DFT results

- trigonal Hf<sub>2</sub>Se<sub>3</sub>Te (space group P3m1), antimony atom occupying a tellurium lattice site (Sb<sub>Te</sub>) (site 1 of 2), 1 of 8 replaced: r²SCAN+D3(BJ) electronic density of states near the Fermi level (within about 0.4 eV) 0.147 states/eV per atom
- tetragonal Ir<sub>3</sub>Hf<sub>2</sub>Mg (space group P4/mmm), (101) facet, film 12.0 angstroms in thickness: HSE computed electronic band gap 0.00 eV